{"formula": "YBi(PO4)2", "sg": "#119", "case": "T/K = 600", "xc": "r²SCAN", "lattice thermal conductivity along the a axis within a single 100 nm grain [W/m·K]": 2.5, "grain-interior phonon thermal conductivity parallel to b at 100 nm grain size [W/m·K]": 2.5, "phonon thermal conductivity in the c direction inside one 100 nm grain [W/m·K]": 3.9}